Calculated properties

diffusion of Zn atoms along the Σ5 (310) symmetric tilt grain boundary ([001] tilt axis) in bcc Mo by DFT (PBEsol) (remark: the same calculation in r2SCAN missed its lab check) => zinc interstitial or interstitialcy migration barrier in the [001] direction 1.17 eV, zinc interstitial or interstitialcy migration barrier in the [1$\bar{3}$0] direction 1.17 eV